Calculated properties

Crystal  Symmetry  Method  Result
LiFeI4  P-42c  HSE06  largest absolute integrated magnetization in any Fe atomic sphere 3.90 Bohr magnetons; largest absolute integrated magnetization in any I atomic sphere 0.12 Bohr magnetons
FePdIrO₆  P3̄1c  HSE06  largest absolute integrated magnetization in any Fe atomic sphere 3.90 Bohr magnetons; largest absolute integrated magnetization in any Ir atomic sphere 0.81 Bohr magnetons; largest absolute integrated magnetization in any Pd atomic sphere 0.26 Bohr magnetons
Mg₂MnPuO₆  R3  HSE06  largest absolute integrated magnetization in any Pu atomic sphere 3.55 Bohr magnetons; largest absolute integrated magnetization in any Mn atomic sphere 2.79 Bohr magnetons
Na3Th(CO3)4  R32  HSE06  largest absolute integrated magnetization in any O atomic sphere 0.21 Bohr magnetons